Simulation summary

Formula; System; Functional; Remark; Dissociation energy (T = 0 K) [eV]
the gas-phase dissociation SiF2ClBr⁻ → SiF2Br⁻ + Cl; -; ωB97M-V//ωB97X-D3(BJ); not checked against measurements; 2.72
the gas-phase dissociation NbF4(NHMe)⁺ → NbF4 + NHMe⁺ (rearranged); -; ωB97M-V//ωB97X-D3(BJ); "not checked against measurements; the ion is at best metastable"; -0.08
breakup of the free negative ion MnOF⁻ into MnO and F⁻ fragments; -; ωB97M-V//ωB97X-D3(BJ); not checked against measurements; 3.86
the gas-phase dissociation Ta(NtBu)(NMe2)2⁻ → Ta(NMe2)2 + NtBu⁻; -; ωB97M-V//ωB97X-D3(BJ); not checked against measurements; 6.06
the gas-phase dissociation GaHF⁺ → GaF + H⁺; -; ωB97M-V//ωB97X-D3(BJ); not checked against measurements; 6.33
gas-phase dissociation ZnH(OMe)⁻ → ZnH⁻ + OCH3; -; ωB97M-V//ωB97X-D3(BJ); "not checked against measurements; the ion is at best metastable"; 2.72
gas-phase dissociation nPrSH⁺ → nPr + SH⁺; parent molecule: 1-propanethiol; ωB97M-V//ωB97X-D3(BJ); not checked against measurements; 4.46
gas-phase dissociation RuI2(CO)4⁺ (rearranged) → RuI2(CO)3 + CO⁺; -; ωB97M-V//ωB97X-D3(BJ); not checked against measurements; 7.47
the gas-phase dissociation IrS⁺ → Ir⁺ + S; -; ωB97M-V//ωB97X-D3(BJ); "not checked against measurements; includes a large, rough spin-orbit shift; a ground state's spin is unsure"; 4.15
dissociation of gaseous SnO2⁺ into SnO and O⁺; -; ωB97M-V//ωB97X-D3(BJ); not checked against measurements; 5.27
dissociation of gaseous CF3CF2CH3⁺ into CF3CF2CH2 and H⁺; parent molecule: 1,1,1,2,2-pentafluoropropane; ωB97M-V//ωB97X-D3(BJ); not checked against measurements; 6.52
gas-phase dissociation CuCp(OH2)⁻ (in loosely held pieces) → CuCp⁻ + H2O; -; ωB97M-V//ωB97X-D3(BJ); "not checked against measurements; a structure keeps a stray imaginary mode"; 0.37
dissociation of gaseous MoHCl3⁺ into MoCl3 and H⁺; -; ωB97M-V//ωB97X-D3(BJ); not checked against measurements; 6.78
the gas-phase dissociation SiMe2(OH)⁻ → SiMe2 + OH⁻; -; ωB97M-V//ωB97X-D3(BJ); not checked against measurements; 3.47
gas-phase dissociation TaCl3(NEtMe)⁻ → TaCl3⁻ + NEtMe; -; ωB97M-V//ωB97X-D3(BJ); "not checked against measurements; a ground state's spin is unsure; spin-contaminated"; 3.59
breakup of the free negative ion SeO(OH)⁻ into Se(OH) and O⁻ fragments; -; ωB97M-V//ωB97X-D3(BJ); not checked against measurements; 3.99
dissociation of gaseous CH2(SiH3)2⁺ into SiH3CH2SiH2 and H⁺; parent molecule: 1,3-disilapropane; ωB97M-V//ωB97X-D3(BJ); not checked against measurements; 7.45
gas-phase dissociation CuH(hfac)⁺ (rearranged) → Cu(hfac)⁺ + H; hfac: hexafluoroacetylacetonato; ωB97M-V//ωB97X-D3(BJ); not checked against measurements; 3.47
gas-phase dissociation Te(OMe)⁻ → Te + OCH3⁻; -; ωB97M-V//ωB97X-D3(BJ); not checked against measurements; 2.47
gas-phase dissociation HfCpMe⁺ → HfMe⁺ + Cp; -; ωB97M-V//ωB97X-D3(BJ); "not checked against measurements; spin-contaminated"; 4.64
breakup of the free negative ion WHCl3⁻ into WCl3 and H⁻ fragments; -; ωB97M-V//ωB97X-D3(BJ); not checked against measurements; 4.00
gas-phase dissociation HfCp(OMe)2⁺ → Hf(OMe)2⁺ + Cp; -; ωB97M-V//ωB97X-D3(BJ); not checked against measurements; 4.81
BF2Br⁻(g) → BFBr⁻(g) + F(g); -; ωB97M-V//ωB97X-D3(BJ); "not checked against measurements; the ion is at best metastable"; 5.44
gas-phase dissociation Ti(vinyl)(OMe)3⁺ → Ti(vinyl)(OMe)2⁺ (rearranged) + OCH3; -; ωB97M-V//ωB97X-D3(BJ); not checked against measurements; 2.47